Simulation summary

Calculations on F diffusion along the coincident-site W(110)/TiN(111) heterointerface (N-terminated TiN) (commensurate 14:13 interface supercell, rotated 0.8°, TiN strained 0.8%/-2.2%) with RPBE (remark: the same calculation in r2SCAN missed its lab check; an idealized interface; metastable, as the host can rebuild around the defect) yield a solute segregation energy from the preferred site in bulk tungsten (negative for binding) of -3.53 eV.
With DFT (PBEsol), we obtain for the Cl-decorated Σ5 (210)[001] symmetric tilt grain boundary in bcc W (areal solute density 1.11 atoms/nm²) (remark: the same calculation in r2SCAN missed its lab check) an E_seg at the most stable site (reference: most stable site in bulk W, negative = bound) of -2.93 eV.